Simulation summary

crystal  symmetry  system  functional  result
orthorhombic Ag2K3F7  Ccce, #68  substitutional copper impurity at the silver site, 1 out of 4  SevenNet-0 (machine-learned potential)  substitutional energy -1.52 eV
Si2SO3  C2  -  revTPSS  ΔE_mix vs. I-42d SiS2 and I-42d SiO2 60.10 meV per atom